DFT results

When PbIn2CdBa (I4mm) (pair: Cd In) is calculated with a learned potential, in random cells that it relaxed and DFT didn't, the ordering energy from a machine-learned potential is 8 meV per atom.